Simulation summary

trinickel silicide (Pm$\bar{3}$m, no. 221), Cl interstitial (Cl$_\text{i}$), alternative low-energy site, Cl coordinated by 6 Ni and 2 Si, 1.24 Å from the nearest ideal Ni position, with host Ni displaced off-lattice | r2SCAN meta-GGA (remark: not checked against measurements; the small cell strains the interstitial, raising its energy) | ΔE without ZPE vs. the lowest-energy r2SCAN site (Cl next to 6 Ni) 0.03 eV
Ni2Al3 (P-3m1), interstitial N, another low site, N next to 4 Al and 1 Ni, 1.58 Å from the nearest ideal Ni site | RPBE on rescaled r2SCAN geometries (remark: not checked against measurements; the lowest interstitial has a host atom off its site, which may take a high barrier to reach) | E − E$_{min}$, E$_{min}$ being r2SCAN's most stable N site (4 Al neighbours, host Ni off its ideal sites), without zero-point correction 0.07 eV
wolfram (Pm$\bar{3}$n, no. 223), He interstitial (He$_\text{i}$), additional low-lying site, He in 4-fold W coordination, offset by 1.79 Å from the nearest unrelaxed W position | PBEsol on rescaled r2SCAN geometries (remark: not checked against measurements) | ΔE without ZPE vs. the lowest-energy r2SCAN site (He next to 4 W) 0.10 eV
TiC (Fm-3m), interstitial Cl, another low site, Cl takes a site of C and pushes that atom out, Cl next to 6 Ti and 5 C, host C displaced off the lattice sites, 0.05 Å from the nearest ideal C site | r2SCAN meta-GGA (remark: not checked against measurements; the lowest interstitial has a host atom off its site, which may take a high barrier to reach) | ZPE-uncorrected site energy measured from the r2SCAN-preferred chlorine site (coordination of 6 Ti and 4 C, host carbon displaced off the lattice sites) 0.02 eV
tungsten semicarbide (P$\bar{3}$1m, no. 162), N interstitial (N$_\text{i}$), other low-energy position, N in place of a host C pushed off-site, N neighbors W ×6 and C ×1, N offset 0.23 Å from the nearest regular C lattice site | RPBE on rescaled r2SCAN geometries (remark: not checked against measurements; the lowest interstitial has a host atom off its site, which may take a high barrier to reach) | E − E$_{min}$, E$_{min}$ being r2SCAN's most stable N site (6 W neighbours, host C off its ideal sites), without zero-point correction 0.07 eV
tantalum disilicide (P6$_2$22, no. 180), O interstitial (O$_\text{i}$), other low-energy O position, 2 Si + 2 Ta coordination, distance to nearest ideal Si site 1.40 Å | PBEsol on rescaled r2SCAN geometries (remark: not checked against measurements) | ΔE without ZPE vs. the lowest-energy r2SCAN site (O next to 2 Si) 0.09 eV
RhAl (Pm-3m), interstitial He, another low site, He next to 1 Al, 1.05 Å from the nearest ideal Al site | r2SCAN+rVV10 on rescaled r2SCAN geometries (remark: not checked against measurements) | ZPE-uncorrected site energy measured from the r2SCAN-preferred helium site (coordination of 1 Al and 1 Rh) 0.02 eV
molybdenum mononitride (Pnma, no. 62), Cl interstitial (Cl$_\text{i}$), other low-energy position, Cl in place of a host N pushed off-site, Cl neighbors Mo ×6 and N ×8, Cl offset 0.10 Å from the nearest regular N lattice site | r2SCAN+rVV10 on rescaled r2SCAN geometries (remark: not checked against measurements; the small cell strains the interstitial, raising its energy) | ZPE-uncorrected site energy measured from the r2SCAN-preferred chlorine site (coordination of 6 Mo and 7 N, host nitrogen displaced off the lattice sites) 0.19 eV